DFT results

Crystal  Case  Theory  Remark  Vacuum level at the polarization's positive face minus that at its negative face [eV]
free-standing (101) slab of polar orthorhombic (Pca21) Hf<sub>0.5</sub>Zr<sub>0.5</sub>O<sub>2</sub> with 8 cation layers  polar axis c, Hf and Zr in alternate planes, with 3 HF taken up on each face per 37 Å² cell  r²SCAN on r²SCAN+rVV10 geometries  not checked against measurements; it may have no barrier to the lower form; sensitive to the arrangement of H; only metastable  -2.49